Compound & Symmetry & Case & Theory & Remark & Result \\
\hline
CaMgSi$_2$O$_6$ in the amorphous state & - & one N2 molecule, at one cell's lowest site, centred 1.94 Å from the nearest atom of the undisturbed glass, closest contact N to Mg 2.33 Å & r²SCAN on r²SCAN+rVV10 geometries & not checked against measurements; a learned potential made the glass; bonds of the glass change & solution energy E$_{sol}$ (gas-phase reference, negative = bound) 0.87 eV \\
amorphous In-Ga oxide (In:Ga = 1:1) & - & Ga atom (with a share of the trapped electrons; neighbours O at 1.89, 1.92 and 1.94 Å; nearest metal In at 2.60 Å; 1.66 Å from the defect) at an O vacancy with one H 2.1 Å away (charge -1; as H on metal; the missing O was bonded to 3 Ga; the metals nearest to the vacant site are Ga at 1.7 Å, In at 1.7 Å, Ga at 2.7 Å, Ga at 3.3 Å and Ga at 3.4 Å) & HSE06 on r²SCAN geometries & such values missed their lab check; a learned potential made the glass; metals trap two of the electrons, and in HSE06 such forms are almost never as stable as charge +1; includes a lasting rearrangement of the glass & quadrupole interaction constant C_Q of the ⁷¹Ga nucleus -26.2 MHz; EFG asymmetry parameter η 0.47 \\
Si0.5Ge0.5(100)-(2×1), with one H on each dimer atom & - & etch step H(g) → H (on the site's neighbour Si), with none of the surface's bonds parted (the first reaction of H• near the Ge-Si back bond of (*Ge)(*Si)GeH2; once the site has reacted with 1 H2), near the site: one Si that starts bonded to Si at 2.35, Si at 2.37, Si at 2.38 and Ge at 2.39 Å, 1.22 nm² cell & rev-vdW-DF2//r²SCAN+rVV10 & not checked against measurements; one random arrangement of the alloy & energy of the product state with respect to the non-interacting reactants -0.89 eV \\
TaP & I41md & cleavage on the (100) plane, NbAs-type structure, a cut that shares one atomic plane's atoms between the two sides, with P outermost on one side and Ta and P on the other & DFT (r2SCAN) & - & surface broken bond density D$_b$ 26.4 per nm²; longitudinal stiffness coefficient C$_{nnnn}$ along the plane normal n 378 GPa \\
antimonselite (Sb$_2$Se$_3$) & - & substitutional sulfur impurity at the selenium site, on the 4c site with 3 Sb neighbours at a mean 2.76 Å & DD-RSH-CAM & a charge may not be stable; a further charge may be stable & highest stable charge q 2 e; lowest stable net charge 0.00 e \\
co-substituted antipolar Pbca-ZrO$_2$ with V at a cation fraction of 6.25% and N at an anion fraction of 3.12% & - & stress-free, one quasi-random Zr30V2O62N2 cell & DFT-PBEsol & not checked against measurements & shortest edge length of the pseudo-cubic unit cell 5.003 Å; pseudocubic lattice parameter b$_{pc}$, with a$_{pc}$ ≤ b$_{pc}$ ≤ c$_{pc}$ 5.059 Å; length of the longest pseudocubic cell edge 5.230 Å \\
amorphous In-Zn oxide (In:Zn = 1:3) & - & O atom (bonded to 4 Zn at 1.94 to 2.10 Å), defect-free, quenched sample 6 & LAK on r²SCAN geometries & such values missed their lab check; a learned potential made the glass & ¹⁷O NMR quadrupolar coupling parameter C_Q 2.18 MHz \\
gaseous Rh(N(CH3)2)(CO)4 & - & - & ωB97X-D3(BJ) & - & magnitude of the dipole moment 1.31 D \\
a Ge dangling bond (backed by two O and one Ge) near the interface of GeO2 on Ge(001) (model 2) & - & 1.1 Å into the amorphous GeO2 from interface 1, total charge 0, reaction: Ge-H → H in one of that atom's back bonds & r²SCAN + harmonic transition-state theory & one path at one site in one model; the bonds that change differ from those named; only H's modes are counted; no tunnelling; not checked against measurements & forward-rate isotope ratio, H over D, at T = 125 °C 1.7; forward-rate isotope ratio, H over D, at T = 400 °C 1.5; reverse H/D kinetic isotope effect at 125 °C 1.6; reverse H/D kinetic isotope effect at 400 °C 1.5 \\
cubic Y$_2$O$_3$ & Ia$\bar{3}$ & substitutional titanium impurity at the yttrium site, charge 0, spin 1/2, on the Y site with 6 O at a mean 2.28 Å, about S6 symmetry, nucleus: Ti with 6 O at 2.14 to 2.16 Å, part of the defect and with the most spin & PBEsol on HSE06 geometries & transition-metal guests' couplings missed their lab check; the orbital term is left out, and may be large & A$_{dip}$(⁴⁷Ti) (A∥ = A$_{iso}$ + 2A_dip) -14.4 MHz \\
ZnO (P63mc) with As on 6.25% of the Zn sites (2.6×10²¹ cm⁻³) & - & periodic array of neutral dopants, at the undoped r2SCAN lattice, site symmetry m, no spin-orbit coupling & TASK on r²SCAN geometries & the same calculation in HSE06 missed its lab check; the Fermi level is uncertain & E$_F$ relative to the VB edge 3.612 eV; blue shift of the absorption edge 1.781 eV \\
Co(CO)$_3$(NO)* dissociation to Co(CO)$_3$* and NO* on the Si-terminated CoSi$_2$(111) surface at a precoverage of 5.4 N nm⁻² & - & 1.12 nm² cell & harmonic transition-state theory on RPBE//rev-vdW-DF2 & the layer has a lower arrangement that the search missed; the barrier may be too high, as the path starts above the reactants' lowest state; the saddle has no imaginary mode on a rigid slab; the surface itself rearranges; the layer rearranges into a higher form than its reference, and a lower one may exist; may include a further rebuilding of the surface; the layer is metastable & common logarithm of the reaction probability per surface collision from the gas phase at 300 °C, layer blocking not included -14.5 \\